Simulation summary

r2SCAN predicts that Zr2In3 in Fdd2 has an average Bader charge of Zr of 1.13 e and an average Bader charge of In of -0.75 e.
r2SCAN predicts that Mg3Pt3In in R-3m has an average Bader charge of Mg of 1.60 e, an average Bader charge of Pt of -1.79 e and an average Bader charge of In of 0.58 e.
r2SCAN predicts that V2Fe3Zn in P4/mmm has an average Bader charge of V of 0.86 e, an average Bader charge of Fe of -0.52 e and an average Bader charge of Zn of -0.18 e.
r2SCAN predicts that Mg2Ir3In in Cmmm has an average Bader charge of Mg of 1.63 e, an average Bader charge of Ir of -1.36 e and an average Bader charge of In of 0.82 e.
r2SCAN predicts that AcHgIO6 in P312 has an average Bader charge of Hg of 1.12 e, an average Bader charge of Ac of 2.44 e, an average Bader charge of I of 3.64 e and an average Bader charge of O of -1.20 e.
r2SCAN predicts that Au8Sb in I4/mmm has an average Bader charge of Au of -0.08 e and an average Bader charge of Sb of 0.63 e.
r2SCAN gives Zr5GeBi2 in Pbam an average Bader charge of Zr of 1.06 e, an average Bader charge of Ge of -1.90 e and an average Bader charge of Bi of -1.69 e.
r2SCAN gives NbPt5Zn in P4/mmm an average Bader charge of Nb of 1.78 e, an average Bader charge of Pt of -0.47 e and an average Bader charge of Zn of 0.58 e.
r2SCAN gives Sc3CrMn8 in P1 an average Bader charge of Sc of 1.45 e, an average Bader charge of Cr of 0.17 e and an average Bader charge of Mn of -0.56 e.
r2SCAN+rVV10 gives C12H14O10 in P-1 an average Bader charge of C of 0.65 e, an average Bader charge of H of 0.32 e and an average Bader charge of O of -1.23 e.
r2SCAN+rVV10 gives Sr4Ge2Bi5 in P2/m an average Bader charge of Sr of 1.37 e, an average Bader charge of Ge of -0.91 e and an average Bader charge of Bi of -0.73 e.
r2SCAN predicts that Zr6FeAu2 in P-62m has an average Bader charge of Zr of 1.04 e, an average Bader charge of Fe of -2.05 e and an average Bader charge of Au of -2.08 e.